Calculations on RuCo2ScB (space group P4/mmm, #123) with r²SCAN yield a reflectance at 450 nm of 53 %, a reflectance at 550 nm of 54 %, a reflectance at 633 nm of 52 % and a reflectance at 650 nm of 52 %. Calculations on Y6BiP2Te3 (space group C2/m) with r2SCAN+rVV10 yield a reflectance at 450 nm of 31 %, a reflectance at 550 nm of 28 %, a reflectance at 633 nm of 30 % and a reflectance at 650 nm of 29 %. With r²SCAN, we obtain for CoMn3 (space group Cmcm, #63) a reflectance at 450 nm of 59 %, a reflectance at 550 nm of 54 %, a reflectance at 633 nm of 54 % and a reflectance at 650 nm of 54 %. With r²SCAN, we obtain for Nb2Ge (space group I4/mcm) a reflectance at 450 nm of 53 %, a reflectance at 550 nm of 54 %, a reflectance at 633 nm of 58 % and a reflectance at 650 nm of 58 %. With r²SCAN, we obtain for Pd3Te2Se6 (space group R-3, #148) a reflectance at 450 nm of 40 %, a reflectance at 550 nm of 43 %, a reflectance at 633 nm of 45 % and a reflectance at 650 nm of 44 %. Calculations on Sc6FeGe2 (space group P-62m) with r²SCAN yield a reflectance at 450 nm of 44 %, a reflectance at 550 nm of 46 %, a reflectance at 633 nm of 44 % and a reflectance at 650 nm of 45 %. With r²SCAN, we obtain for Ta7Mo (space group R-3m) a reflectance at 450 nm of 46 %, a reflectance at 550 nm of 45 %, a reflectance at 633 nm of 50 % and a reflectance at 650 nm of 52 %. Calculations on ordered Zr0.5Ti0.5Al2 (space group F-43m, #216) with r²SCAN yield a reflectance at 450 nm of 53 %, a reflectance at 550 nm of 57 %, a reflectance at 633 nm of 56 % and a reflectance at 650 nm of 57 %.